- MgMnC2O6 (R-3), neutral C vacancy, 40-atom cell: r²SCAN average outward relaxation of the first-neighbor shell around the defect 0.339 Å, maximum host-atom displacement Δr_max 0.454 Å